First-principles data

MACE-MPA-0+D3(BJ) (machine-learned potential) gives InAlTe2 (P-6m2, hexagonal) a volume of 33 Å³/atom.